First-principles data

According to DFT (LDA), Hf3Rh2PdAl3 (P-62m) (remark: doubtful: it includes the strain energy of another functional's geometry) has a formation energy of -0.84 eV/atom.

At the DFT-HSE06 level, TiMnPtZn (I-4m2, No. 119) shows a magnetic moment of 0.00 μB/atom.

According to DFT-r2SCAN, CsK2TlCl4 (P2/m) (+0.5% biaxial strain in the (010) plane) has an onset of strong absorption (10 per μm) of 4.898 eV, a reflectance at 589 nm of 7.234 %, a refractive index at 589 nm of 1.736, an extinction coefficient at 589 nm of 0.000, a refractive index at 193 nm of 1.481 and an extinction coefficient at 193 nm of 0.825.

According to DFT (LDA), LaMnNP (P4/nmm, No. 129) (-1.5% biaxial strain in the (001) plane) (remark: doubtful) has a magnetocrystalline anisotropy (positive for an easy axis) of 0.008 meV/atom, a magnetocrystalline anisotropy per volume (positive for an easy axis) of 0.097 MJ/m³, an orbital moment of the most magnetic element of -0.001 μB, an energy relative to the unstrained cell of 7.181 meV/atom and a mean in-plane stress, positive in tension of -5.533 GPa.